DFT results

Task: estimate the PBEsol result for anatase-phase TiO<sub>2</sub> in which zirconium replaces 1 of the titanium atoms in 8 formula units ((101) film at +2% biaxial strain, space group P1, the ideal anatase cell's axes, single domain at 0 K and fixed strain) (remark: the same calculation in r2SCAN+rVV10 missed its lab check; the cell is polar, so this may be a frozen ferroelectric's response; r2SCAN+rVV10 missed a lab check of how strain shifts anatase's soft mode).
Answer: out-of-plane ΔP at 1 MV/cm (softer polarity) 5.03 μC/cm² and energy stored per unit volume at a through-thickness field of 1 MV/cm of the softer polarity 2.49 J/cm³

Q: What does PBEsol give for rutile TiO2 with 2 Al for Ti and 1 O vacancy in 8 formula units (lowest arrangement found, (100) film at 0% biaxial strain, space group Cm, the ideal rutile cell's axes, single domain at 0 K and fixed strain) (remark: the same calculation in r2SCAN+rVV10 missed its lab check; r2SCAN+rVV10 missed a lab check of how strain shifts anatase's soft mode; undoped rutile TiO2 comes out much too soft)?
A: The out-of-plane ΔP at 1 MV/cm (softer polarity) is 2.53 μC/cm² and the energy stored per unit volume at a through-thickness field of 1 MV/cm of the softer polarity is 1.27 J/cm³.